With rev-vdW-DF2, we obtain for CH₂C(C)NH₂ bound to the (001) face of β-Mo₂N terminated by both molybdenum and nitrogen (remark: the program warned about an electronic state) a net Bader charge on the adsorbate of -1.02 e, a work function change on adsorption (one adsorbate per 1.08 nm²) of -0.46 eV and a highest harmonic wavenumber of the adsorbate of 3431 cm-1. With r2SCAN+rVV10, we obtain for Ti-doped tetragonal Hf₀.₅Zr₀.₅O₂ (P42/nmc) with 6.25% of the cation sites substituted (clamped to the polar phase's (001) plane at +1% biaxial strain, in its own lowest orientation, one quasi-random Hf15Zr15Ti2O64 cell) (remark: not checked against measurements; the tetragonal cell is distorted, and is tetragonal only on average) a mean optical permittivity of 4.91. Calculations on Ni on Mg's site in MgO (Fm-3m) with r2SCAN with HSE06 band edges (remark: a further charge may be stable; this method missed its lab check) yield a highest stable charge of 2 e and a lowest stable charge of -1 e. Calculations on gaseous SiMe3(NHSiMe3) (name: hexamethyldisilazane (HMDS)) with B2GP-PLYP-D3(BJ)//ωB97X-D3(BJ) (remark: not checked against measurements) yield a vertical ionization energy of 8.77 eV and an adiabatic ionization energy of 8.28 eV. Calculations on the first intermediate in the wet etching of silicon nitride by H₂F₃⁻(aq), modeled as Si-N bond breaking in the Si(NH₂)₃-NHSiH₃ cluster (3 further explicit waters, etchant at 1 mol/L, associative path; at this point: adduct) with B3LYP-D4/C-PCM yield a Si-N distance (bond to the leaving group) of 1.737 Å, a Si-F distance (new bond) of 1.730 Å and an angle between the new bond and the bond to the leaving group of 91 degrees. With HSE06, we obtain for V_{Ge} in zinc blende SiGe (an ordered alloy, charge -1, spin 1/2, about Cs symmetry, nucleus: Si with 4 Ge at 2.40 Å, 4.1 Å from the atom with the most spin, mean of 2 alike) (remark: a lower, rearranged state exists; the state is in doubt; the ground state is unsure; the isotropic part lacks core polarization) an isotropic ²⁹Si hyperfine coupling a of -11.8 MHz and an axial ²⁹Si hyperfine coupling b (A∥ = a + 2b) of -2.67 MHz. With PBE0-D3(BJ), we obtain for the gas-phase reaction Ru(hfac)3 + H2O → Ru(OH)(hfac)2 + Hhfac (hfac: hexafluoroacetylacetonato) (remark: not checked against measurements; the saddle lies below the separated products; a lower saddle may have been missed; the barrier from the reactants' complex may be much higher) an activation enthalpy at 298 K (one step, from separated reactants) of 108.1 kJ/mol and an activation entropy at 298 K and 1 bar (one step, from separated reactants) of -139 J/(mol K). With LDA, we obtain for wurtzite AlN with Mg on 8.33% of the cation sites and Si on 8.33% of the cation sites ((0001) film at -1% biaxial strain, one quasi-random Al40Mg4Si4N48 cell, single domain) (remark: the same calculation in r2SCAN+rVV10 missed its lab check) a piezoelectric constant d33,f of a clamped film (along its normal) of 3.81 pm/V. Calculations on the elementary step MoOCl₄* → MoCl₄* + O* on H-covered Mo(110) with 5.3 preadsorbed H atoms per nm² (1.12 nm² cell) with harmonic transition-state theory on r2SCAN+rVV10//rev-vdW-DF2 (remark: the same calculation in rev-vdW-DF2 missed its lab check on clean surfaces' barriers; an adsorbed state may be short-lived; it may split as it lands; the saddle has no imaginary mode on a rigid slab; may be too fast, as any rise to the separated fragments isn't counted) yield a log10 of the forward rate constant in s⁻¹ (200 °C) of 12.4, a log10 of the forward rate constant in s⁻¹ (300 °C) of 12.4 and a log10 of the forward rate constant in s⁻¹ (400 °C) of 12.4. With PBE0-D3(BJ)//ωB97X-D3(BJ), we obtain for WBr₃⁺ formation from gas-phase WOBr₃ (e⁻ + WOBr₃ → WBr₃⁺ + O + 2e⁻) (remark: not checked against measurements; a ground state's spin is unsure) a thermochemical threshold energy at 0 K of 14.84 eV. With rev-vdW-DF2, we obtain for the reaction Cu(CH3N(CH3)CH2C(CH3)O)(dmap)* → Cu(dmap)* + CH3N(CH3)CH2C(CH3)O* on Al-terminated θ-CuAl2(001) (dmap: 1-dimethylamino-2-propoxide) (remark: an earlier saddle may be higher) a Cu-C distance in the transition state (breaking bond) of 2.85 Å, a magnitude of the transition state's imaginary frequency (rigid slab) of 42 cm-1, a net Bader charge on the adsorbate in the transition state of -2.89 e and a zero-point correction to the forward barrier of -0.01 eV. Calculations on a surface Al atom (bonded to F and 3 O, and to Cl of the adsorbate; 1.6 Å below the adsorbate-free surface's top heavy atom) beside intact adsorbed AlMe2Cl on a-Al₂O₃ (7.2 F/nm²) (coverage 0.90 per nm²) with PBEsol ΔSCF on r2SCAN+rVV10 geometries (remark: its lab check passed, but had no case like this; one small patch, and a learned potential made the glass; the surface is metastable, as it has a lower form; its calibration, in a metal, may not carry over; a bond of the surface opens) yield a core-level Al 2p3/2 binding energy (from the vacuum level of the adsorbate-free surface, calibrated to one measured line) of 81.44 eV. With B3LYP-D4/C-PCM, we obtain for the sixth transition state in the aqueous cleavage of the Ta-O bond of TaO(OH)2-OTaO(OH)2 (a cluster model of Ta2O5) by two HF (3 further explicit waters, etchant at 1 mol/L, its parts already together, a path on which the metal first binds the new group; at this point: Ta-O breaks) a Ta-O distance (bond to the leaving group) of 3.269 Å and a magnitude of the imaginary frequency of 126 cm-1. Calculations on N₂H₄* → NH₂NH* + H* on Rh(111) already carrying 3.0 × 10¹⁴ CH₂CHCH₂/cm² (1.01 nm² cell) with RPBE//rev-vdW-DF2 (remark: not checked against measurements) yield a reaction energy (each species adsorbed separately) of -0.10 eV. With RPBE, we obtain for Co substituting for Si at the coincidence interface of B20 CoSi(001) with Ti(0001) (one antisite atom per 1.15 nm², matched at 6:15 surface cells, rotated by 0°, Ti strained by 3.4% and -0.5%) (remark: not checked against measurements; an idealized interface, with no sites tried inside the Ti; the partner has distorted; a lower structure may exist; the interface was relaxed in a higher electronic state) a segregation energy from a substitutional site in bulk CoSi (negative if bound) (most stable site) of -0.56 eV. Calculations on one NH3 molecule in SiO₂ (amorphous, ordinary density, from bond switching) (at one cell's bottleneck, in a ring of 8 Si and 8 O atoms, centred 1.9 Å from the nearest atom of the undisturbed glass, closest contact N to Si 2.04 Å, at the transition state) with r2SCAN+rVV10 (remark: the glass is a bond-switching model) yield a harmonic wavenumber of the guest with the glass held still (7th highest mode) of 800 cm-1, a harmonic wavenumber of the guest with the glass held still (8th highest mode) of 680 cm-1, a harmonic wavenumber of the guest with the glass held still (9th highest mode) of 370 cm-1, a harmonic wavenumber of the guest with the glass held still (10th highest mode) of 300 cm-1 and a harmonic wavenumber of the guest with the glass held still (11th highest mode) of 170 cm-1. With PBEsol on r2SCAN+rVV10 geometries, we obtain for a freestanding Hf₀.₅Zr₀.₅O₂ membrane with (001) faces and 6 cation layers, derived from the polar oIII polymorph (Pca2_1) (polar axis c, Hf and Zr in alternate planes, with 2 H2O taken up on each face and 1 × (H⁺ taken off on the positive face and H⁺ added on the negative face) per 26 Å² cell) (remark: not checked against measurements; rough, as the bare film leaves this phase) an energy change from the bare film (per cell, taking up H2O, negative if favorable) of -6.096 eV. Calculations on vacancy-compensated Yb-doped Pca2₁ Hf₀.₅Zr₀.₅O₂, Yb on 12.5% of cation sites and vacancies on 3.12% of O sites (stress-free, one quasi-random Hf14Zr14Yb4O62 cell) with HSE06 (remark: not checked against measurements) yield a lattice constant a of 5.255 Å, a lattice constant b of 5.078 Å and a lattice constant c of 5.124 Å. Calculations on a surface Ni atom (bonded to 4 Si, and to Cl of the adsorbate; 0.3 Å above the adsorbate-free surface's top heavy atom; one of 2 alike) beside reacted SnCl4 (split into Cl2Sn (on Ni and Si) and 2 × Cl (on Si)) on pristine (010) facet of Pnma NiSi (smallest lattice constant b) (coverage 0.89 per nm²) with r2SCAN ΔSCF on r2SCAN+rVV10 geometries (remark: its lab check passed, but had no case like this; the thin slab distorts; the surface is metastable, as it has a lower form; other products may be lower) yield a core-level Ni 2p3/2 binding-energy shift (relative to the substrate's own line) of -0.91 eV, an initial-state part of the Ni 2p3/2 shift (relative to the substrate's own line) of -0.88 eV and a final-state (screening) part of the Ni 2p3/2 shift (relative to the substrate's own line) of -0.03 eV. With PBEsol on HSE06 geometries, we obtain for V_{Si}-B_{Si} in c-silicon (charge 0, spin 1/2, about Cs symmetry, nucleus: Si with 4 Si at 2.36 Å, 5.89 Å from the atom with the most spin) a net spin on the atom (in its Voronoi cell) of 0.012 electrons. Calculations on the gas-phase dissociative ionization e⁻ + Ta(NtBu)Br → Ta(NtBu)⁺ + Br + 2 e⁻ with B2GP-PLYP-D3(BJ)//ωB97X-D3(BJ) (remark: not checked against measurements; a ground state's spin is unsure) yield a thermochemical threshold energy at 0 K of 10.69 eV. With RPBE//rev-vdW-DF2, we obtain for the reaction Ti(CH3CH(CH3)O)* → Ti(CH3C(CH3)O)* + H* on Al-terminated γ-TiAl(110) (remark: the barrier may be too low, as DFT didn't follow the whole path) an activation barrier from the adsorbed reactant of 0.91 eV. With LC-ωPBE-D3(BJ)/SMD//B3LYP-D4, we obtain for HF-induced rupture of the Zn–O bond of Zn(OH)(H₂O)₂–OIn(OH)₂(H₂O) in aqueous medium (cluster representing an oxide of In, Ga, Zn or Sn, like IGZO or ITO) (3 further explicit waters, etchant at 1 mol/L, a path on which the metal first binds the new group) (remark: this method missed its lab check; the metal has fewer neighbors than in many solids, so may react far more easily than its film; the metal may hold too few waters; ωB97M-V's barriers on metals are below measured ones; forms with a further bridge, which can be much lower, were left out) a Gibbs energy barrier at 25 °C (largest rise from the reactants or any minimum reached first) of 33.3 kJ/mol and a log10 of the Eyring rate per bond in s⁻¹ (25 °C, 1 mol/L of etchant) of 7.0. Calculations on O interstitial in amorphous In-Ga-O (In:Ga = 1:2) (at a site where it rests at charge 0 as a peroxide ion, with O bonded to Ga at 2.00 Å, In at 2.27 Å, and O bonded to Ga at 1.91 Å, Ga at 2.02 Å) with HSE06 (relaxed in HSE06) (remark: a learned potential made the glass; not checked against measurements, and a related check on crystals missed; the RPA puts such levels lower in energy; one site in one model) yield a transition level below conduction band (0/-2) of 1.22 eV.